Simulation summary

* Sb at the bcc Mo Σ9 (114)[1-10] symmetric tilt GB, 1 solute atom per 0.84 nm²: GGA-PBEsol (remark: the same calculation in r2SCAN missed its lab check) segregation energy from a substitutional site in bulk Mo (negative if bound) (most stable site) -1.10 eV